tetragonal In4ZnPt (#123) by r2SCAN (remark: metallic, and in good metals electrons carry most of the heat) => bulk modulus divided by modulus of rigidity 2.40, P-wave velocity VP 3.55 km s⁻¹, transverse sound velocity 1.84 km s⁻¹, Debye sound velocity vD 2.06 km s⁻¹, T_Debye 218 K, κph,min 0.51 W m-1 K-1
monoclinic RuSr2BaO6 (#14) by r2SCAN => bulk modulus divided by modulus of rigidity 2.73, P-wave velocity VP 5.12 km s⁻¹, transverse sound velocity 2.54 km s⁻¹, Debye sound velocity vD 2.85 km s⁻¹, T_Debye 340 K, κph,min 0.91 W m-1 K-1
orthorhombic ZrMnSr2S5 (#36) by r2SCAN => bulk modulus divided by modulus of rigidity 1.69, P-wave velocity VP 4.55 km s⁻¹, transverse sound velocity 2.62 km s⁻¹, Debye sound velocity vD 2.91 km s⁻¹, T_Debye 303 K, κph,min 0.67 W m-1 K-1
tetragonal AuRuCa2N (#123) by r2SCAN (remark: metallic, and in good metals electrons carry most of the heat) => bulk modulus divided by modulus of rigidity 2.02, P-wave velocity VP 4.63 km s⁻¹, transverse sound velocity 2.53 km s⁻¹, Debye sound velocity vD 2.82 km s⁻¹, T_Debye 315 K, κph,min 0.76 W m-1 K-1
monoclinic Bi3La4N2 (#12) by r2SCAN+rVV10 (remark: metallic, and in good metals electrons carry most of the heat) => bulk modulus divided by modulus of rigidity 1.77, P-wave velocity VP 2.78 km s⁻¹, transverse sound velocity 1.58 km s⁻¹, Debye sound velocity vD 1.75 km s⁻¹, T_Debye 167 K, κph,min 0.34 W m-1 K-1
orthorhombic Os2PrB2 (#70) by r2SCAN (remark: metallic, and in good metals electrons carry most of the heat) => bulk modulus divided by modulus of rigidity 3.08, P-wave velocity VP 4.96 km s⁻¹, transverse sound velocity 2.36 km s⁻¹, Debye sound velocity vD 2.66 km s⁻¹, T_Debye 319 K, κph,min 0.88 W m-1 K-1
tetragonal Rh4TiLa2Ge3 (#115) by r2SCAN (remark: metallic, and in good metals electrons carry most of the heat) => bulk modulus divided by modulus of rigidity 3.17, P-wave velocity VP 4.82 km s⁻¹, transverse sound velocity 2.27 km s⁻¹, Debye sound velocity vD 2.55 km s⁻¹, T_Debye 287 K, κph,min 0.74 W m-1 K-1
cubic VNa6H8 (#225) by r2SCAN => bulk modulus divided by modulus of rigidity 1.35, P-wave velocity VP 5.78 km s⁻¹, transverse sound velocity 3.53 km s⁻¹, Debye sound velocity vD 3.90 km s⁻¹, T_Debye 487 K, κph,min 1.3 W m-1 K-1
rhombohedral Ba2SeS (#166) by r2SCAN+rVV10 => bulk modulus divided by modulus of rigidity 1.74, P-wave velocity VP 4.06 km s⁻¹, transverse sound velocity 2.31 km s⁻¹, Debye sound velocity vD 2.57 km s⁻¹, T_Debye 236 K, κph,min 0.46 W m-1 K-1
orthorhombic Sn2InPt3Y3 (#38) by r2SCAN (remark: metallic, and in good metals electrons carry most of the heat) => bulk modulus divided by modulus of rigidity 2.23, P-wave velocity VP 4.26 km s⁻¹, transverse sound velocity 2.25 km s⁻¹, Debye sound velocity vD 2.52 km s⁻¹, T_Debye 269 K, κph,min 0.63 W m-1 K-1
tetragonal Al3AgFe2 (#123) by r2SCAN (remark: metallic, and in good metals electrons carry most of the heat) => bulk modulus divided by modulus of rigidity 1.66, P-wave velocity VP 5.83 km s⁻¹, transverse sound velocity 3.37 km s⁻¹, Debye sound velocity vD 3.74 km s⁻¹, T_Debye 468 K, κph,min 1.2 W m-1 K-1
Ta2Nb5Sn (I4/mmm) by r2SCAN (remark: metallic, and in good metals electrons carry most of the heat) => bulk modulus divided by modulus of rigidity 3.36, P-wave velocity VP 4.80 km s⁻¹, transverse sound velocity 2.22 km s⁻¹, Debye sound velocity vD 2.50 km s⁻¹, T_Debye 281 K, κph,min 0.73 W m-1 K-1